Calculations on gaseous SnH2(CO) (name: carbonyldihydridotin) with binary-encounter-Bethe (BEB) theory on G0W0 levels//ωB97X-D3(BJ) (remark: this method missed its lab check) yield a maximum total ionisation cross section by electron impact of 8.44 Å². With optB88-vdW on rev-vdW-DF2 geometries, we obtain for an ordered monolayer of the amine C4H11N (R-NH2 → RNH2*, R = butyl) on bare ZrN(100) surface (Γ = 3.18 molecules nm⁻², 1/cell) (remark: not checked against measurements) a per-molecule reaction energy ΔE_r (from the uncoated surface and gaseous reactant, ΔE_r < 0 favorable) of -1.48 eV. With rev-vdW-DF2, we obtain for the reaction Al(Me-amd)I2* → Al(Me-amd)I* + I* on Al/Ir-terminated IrAl(110) (Me-amd: N,N'-dimethylacetamidinate) (remark: this method missed its lab check; the barrier may be too low, as DFT didn't follow the whole path) a TS energy vs. gas-phase reactant of -2.52 eV. Calculations on a H-MoTe2 monolayer on a polar monolayer of CuBiP2S6 (√3×√3 on 1×1 cells, rotated by 30°, the polar layer strained to fit, the polar layer's dipole towards H-MoTe2, which lies on its side with the Cu) with r2SCAN+rVV10 (remark: not checked against measurements) yield an interlayer adhesion energy of 19.68 meV/Å², a spacing of the atomic planes bounding the van der Waals gap of 3.380 Å, an electrostatic potential difference (top vacuum minus bottom vacuum) of 0.339 V and an electron transfer from the polar layer to H-MoTe2 of -1.51 ×10¹² cm⁻². Calculations on an adsorbed Pt monomer on Ag(111) stretched biaxially by 3% with GGA-PBEsol (remark: the same calculation in r2SCAN+rVV10 missed its lab check on metal adatoms) yield an adsorption energy referenced to the isolated gas-phase atom (negative if bound) of -4.331 eV. Calculations on the reaction CoCp(CO)2* → Co(CO)2* + (Cp)* on Si-terminated CoSi2(111) precovered with 8.1 Cl per nm² (surface cell area 1.49 nm²) with harmonic transition-state theory on optB88-vdW//rev-vdW-DF2 (remark: the same calculation in rev-vdW-DF2 missed its lab check on clean surfaces' barriers; the surface itself rearranges; a lower path may have been missed; only an estimate, as no saddle converged; may be too fast, as any rise to the separated fragments isn't counted; DFT didn't follow the whole path) yield a log10 of the forward rate constant in s⁻¹ at 200 °C of -8.5, a log10 of the forward rate constant in s⁻¹ at 300 °C of -4.6, a log10 of the forward rate constant in s⁻¹ at 400 °C of -1.9 and a log10 of the unblocked reaction probability per gas-surface encounter at 300 °C (no blocking by the layer) of -16.1. Calculations on S in place of one Ti atom 0.2 Å below the TiN(100) surface (S relaxes off the site) with r2SCAN+rVV10 on rescaled rev-vdW-DF2 geometries (remark: the same calculation in rev-vdW-DF2 missed its lab check on pure metals; run without spin, though it may be magnetic; metastable, as the impurity lies over 1 eV lower away from the site) yield a substitution energy ΔE_sub (S reservoir: H2S gas minus H2, Ti reservoir: solid Ti) of 4.91 eV and a segregation energy ΔE_seg referenced to a like site 4.2 Å beneath the surface (negative values favour this site) of -2.88 eV. Calculations on the reaction Nb(CH3)3Cl2* → Nb(CH2)(CH3)2Cl2* + H* on Si-terminated NbSi2(10-12) precovered with 6.5 CH3 per nm² (1.53 nm² cell) with rev-vdW-DF2 (remark: this method missed its lab check on clean surfaces' barriers; the barrier may be far too high, as the path may not begin at the reactant's lowest pose; the saddle has no imaginary mode on a rigid slab; the surface itself rearranges; the layer rearranges into a higher form than its reference, and a lower one may exist; may include a further rebuilding of the surface) yield a TS energy vs. gas-phase reactant of 0.45 eV. With HSE, we obtain for Y-site Ni in trigonal yttrium oxide fluoride (Δμ_i = 0 for all elements, relative to the elemental phases) (remark: a hybrid suits this metal reservoir poorly; not checked against measurements) a formation energy E_f of the defect with charge -2 for a Fermi level at the top of the valence band of 15.21 eV. Calculations on an O atom (bonded to 1 Si at 1.63 Å, 1 Hf at 2.08 Å and 1 Zr at 2.34 Å; 3.2 Å from the defect's centre; at the interface) at an O vacancy with added F (charge 0; spin moment 1 μB; 0.7 Å into the orthorhombic Hf0.5Zr0.5O2 from the interface) in a stack of amorphous SiO2 with an orthorhombic Hf0.5Zr0.5O2(100) overlayer with r2SCAN ΔSCF on HSE06 geometries (remark: atoms' shifts narrowly missed their lab check; one small model of the interface; the alloy is an ordered stand-in; the mean of any spin-split line) yield an O 1s XPS shift relative to the mean line of pristine orthorhombic Hf0.5Zr0.5O2 of 0.40 eV. Calculations on an O atom (neighbours Ga at 1.84 Å (which has 4 O), Ga at 1.90 Å (4 O), Zn at 2.00 Å (4 O); 2.46 Å from the defect) at an O vacancy with one H 2.4 Å away (charge 0; as H on metal; the missing O was bonded to 1 Ga and 2 Zn; the metals nearest to the vacant site are Zn at 1.6 Å, Ga at 1.8 Å, Ga at 2.7 Å, Zn at 2.9 Å and Zn at 3.4 Å) in amorphous In-Ga-Zn oxide (In:Ga:Zn = 1:3:6) with LAK on r2SCAN geometries (remark: not checked against measurements; a learned potential made the glass; this form is never the stable one in HSE06) yield a contact hyperfine parameter for O-17 of -34.3 MHz, a ¹⁷O hyperfine principal value (smallest in magnitude) of -26.5 MHz, an intermediate-magnitude ¹⁷O A-tensor principal component of -26.7 MHz and a largest-magnitude ¹⁷O A-tensor principal component of -49.7 MHz. With PBEsol ΔSCF on HSE06 geometries, we obtain for a Hf atom (bonded to 5 O at 1.94 to 2.35 Å; 1.9 Å from the defect's centre; 1.3 Å into the monoclinic HfO2 from the interface) at an O vacancy (charge -1; spin moment 1 μB; 2.5 Å into the monoclinic HfO2 from the interface) in a stack of layer of (001)-oriented m-HfO2 with an amorphous SiO2 underlayer (remark: atoms' shifts narrowly missed their lab check; one small model of the interface; the mean of any spin-split line; the frozen core made Hf's shifts 21% too large in test molecules) a ΔE_B(Hf 4f) relative to the average inside defect-free monoclinic HfO2 of -1.57 eV. Calculations on a W–H defect pair (W_Hf–H_i) in hafnium zirconate (Pc) (net magnetization 1 μB (q = 0), 2 μB (q = -1), metastable geometry for q = 0) with DD-r2SCAN (remark: the host also self-traps holes; such values missed their lab check) yield a PL band width W(0 K) for hole capture by the -1 state of 0.54 eV. Calculations on In-site Ru in ZB indium(III) phosphide (spin magnetic moments of 0 and 1 μB in charge states +1 and 0, respectively) with HSE (remark: such energies were too low in their lab check) yield a classical (Franck-Condon) emission energy for radiative electron capture at charge +1 of 0.32 eV, an optical ionization energy (vertical) for electron detrapping from charge 0 of 0.71 eV, a vertical luminescence energy for valence-band hole capture, initial defect charge 0 of 0.64 eV and a vertical excitation energy from the VBM to the defect level, initial charge state +1 of 1.03 eV. Calculations on Ti on Ga's site in zinc-blende GaAs (F-43m) (charge -1, spin 1, about Td symmetry, nucleus: As with 3 Ga at 2.42 to 2.43 Å and 1 Ti at 2.54 Å, 2.54 Å from the atom with the most spin, mean of 4 alike) with PBEsol on HSE06 geometries yield an arsenic-75 quadrupolar coupling constant C_Q of -104 MHz and a Voronoi spin population of the atom of 0.024 electrons. Calculations on an As atom (bonded to 1 Al at 2.43 Å and 3 Ga at 2.45 to 2.46 Å; 4.0 Å from the defect's centre; 4.9 Å into the Al0.25Ga0.75As from the interface) at Ga on As's site (charge 0; spin moment 2 μB; 4.9 Å into the Al0.25Ga0.75As from the interface) in a stack of fully strained Al0.25Ga0.75As epilayer on GaAs(001) with PBEsol ΔSCF on HSE06 geometries (remark: atoms' shifts narrowly missed their lab check; one small model of the interface; the alloy is an ordered stand-in; the mean of any spin-split line; includes this model's interface dipole) yield an E_B(As 3d) − ⟨E_B⟩(As 3d inside defect-free GaAs) of -0.21 eV.